DFT results

Task: estimate the PBEsol result for Rb5LiO6 (space group Imm2) (remark: doubtful: the cell and its end members may not have kept one structure).
Answer: E_mix (ref. RbO and LiO, both Immm) 26.70 meV atom⁻¹